DFT results

Formula & Space group & System & Theory & Remark & Result \\
\hline
2H-Te₂W & - & 2D sheet, 1 monolayer & DFT-r2SCAN & - & electron affinity 3.6 eV \\
TeSe8 & P1 & - & HSE06@PBE & - & calculated band gap 1.5 eV \\
Fe₂Ni & P3̄m1, No. 164 & - & PET-OMat-S (machine-learned potential) & - & volume 11 Å³ per atom \\
GeHf₃Rh₃Si₂ & P3, No. 143 & gallium-for-silicon substitution (next to 3 Hf and 6 Rh), substituted fraction x = 1/6 & DFT-PBE & doubtful: it includes the strain energy of another functional's geometry & substitution energy 0.6 eV \\
BN & Fmm2, No. 42 & 2D sheet, 3-layer slab & rev-vdW-DF2 & - & cleavage energy 0.4 J/m² \\
WO3 & P-421m & N substituting for O (next to 1 W), 8.33% N & DFT-r2SCAN & - & net spin moment of the cell 1 μB \\
WMo2CrN4 & P-3m1 & (11-20) surface, 5.6 Å film & DFT-r2SCAN & doubtful & density of states within about 0.2 eV of the Fermi level 0.554 states/eV per atom \\
Au₇Cs₄Sn₂ & R3̄m, No. 166 & bismuth-for-tin substitution, substituted fraction x = 1/4 & DFT-r2SCAN & - & substitution energy 0.4 eV \\
Al₂N₅Sc₃ & C2/m, No. 12 & (100)-oriented surface, 6.9 Å slab & DFT-r2SCAN & - & electron affinity 2.8 eV \\
WC-type SZr & P6̄m2, No. 187 & (112̄0)-oriented surface, 8.6 Å slab & DFT-PBE & - & work function 3.5 eV \\
LaY & R3m, No. 160 & - & PET-OMat-S (machine-learned potential) & - & formation energy 0.0 eV per atom \\
InSb & - & (110) film, about 12 Å thick, with P for the outermost Sb & DFT-PBE & - & electron affinity 4.5 eV \\
Al₂MnNi & P4/mmm, No. 123 & (110)-oriented surface, 4.0 Å slab & DFT-PBE & - & surface energy 1.8 J/m² \\
AsCuMg & P4/nmm, No. 129 & (001)-oriented surface, 12.5 Å slab & rev-vdW-DF2 & - & work function 3.4 eV \\
Janus SSeSn & - & - & DFT (LDA) & - & formation energy -0.4 eV per atom \\
zinc-blende CdSe & F-43m & (110) surface, 10.8 Å film & DFT-PBEsol & - & surface energy 0.3 J/m² \\